Calculated properties

At the HSE06-D3(BJ) on r2SCAN+rVV10 geometries level, a parallel bilayer of WS2 on MoS2 sliding from AbA BcB to AbA CaC stacking (stacking notation starts at the bottom, capitals mark anions, common in-plane lattice imposed on the layers) (remark: not checked against measurements) shows a change in the electrostatic potential rise from the vacuum below to the vacuum above of 97.5 mV and a reversible 2D polarisation P<sub>⊥</sub> (half the absolute change in perpendicular dipole moment per unit area) of 0.432 pC/m.

At the HSE06-D3(BJ) on r2SCAN+rVV10 geometries level, R-type 2L-WSe<sub>2</sub> in a sliding-induced stacking transition from AbA BcB to AbA CaC (biaxial strain ε = -1%, site order: bottom to top, uppercase = anion) (remark: not checked against measurements) shows a change in the electrostatic potential rise from the vacuum below to the vacuum above of 81.0 mV and a reversible 2D polarisation P<sub>⊥</sub> (half the absolute change in perpendicular dipole moment per unit area) of 0.358 pC/m.

According to HSE06-D3(BJ) on r2SCAN+rVV10 geometries, a parallel bilayer of SnSe2 on GaSe sliding from AbbA BcA to AbbA CaB stacking (sites lettered from the bottom, anions in capitals, strained to a common lattice) (remark: not checked against measurements) has a change in the electrostatic potential rise from the vacuum below to the vacuum above of 46.3 mV and a reversible 2D polarisation P<sub>⊥</sub> (half the absolute change in perpendicular dipole moment per unit area) of 0.205 pC/m.

According to HSE06-D3(BJ) on r2SCAN+rVV10 geometries, a bilayer of H-WSTe (S-W-Te from the bottom) on WSe2 sliding from AbA BaB to AbA CbC stacking (sites lettered from the bottom, anions in capitals, strained to a common lattice) (remark: not checked against measurements) has a change in the electrostatic potential rise from the vacuum below to the vacuum above of -23.9 mV and a reversible 2D polarisation P<sub>⊥</sub> (half the absolute change in perpendicular dipole moment per unit area) of 0.106 pC/m.